Computed values

compound  space group  case  functional  remark  result
VMgO2  R-3m, rhombohedral  ion: O, by: vacancy, directions: 1  HSE06 (on a learned potential's structures, which DFT didn't relax again where its forces were small, with any size correction from that potential's own relaxations, and in HSE06's lattice)  -  O vacancy migration barrier along the lowest-energy path (HSE06) 3.09 eV
B4ON3F  Pnma  -  r2SCAN+rVV10  -  modulus of rigidity 38 GPa; Young's modulus (Y) 96 GPa
PtMo2O8  C2/c  -  HSE06 hybrid DFT  -  computed smallest direct band-gap energy Eg,dir 2.54 eV; crystal density 6.45 g/cc; energy relative to competing phases 78 meV atom⁻¹
YbHo2N2  P-3m1, trigonal  neutral N monovacancy (VN)  r2SCAN+D4  4f moments left out  total magnetic moment change ΔM upon vacancy formation 0.02 μB
Al3Ga5PdO14(21-31) surface  R3, rhombohedral  -  r2SCAN meta-GGA  may be polar  surface energy per unit area 1.48 J/m²
MgZrN2  Fd-3m  -  HSE06 hybrid DFT  -  computed smallest direct band-gap energy Eg,dir 1.70 eV; computed band-gap energy (incl. SOC) 1.68 eV
Ti7B4O3  Immm, orthorhombic  -  r2SCAN meta-GGA  -  formation enthalpy -1.70 eV/atom
Mn3Zr2Si  P63/mmc, hexagonal  -  r2SCAN meta-GGA  -  formation enthalpy -0.40 eV/atom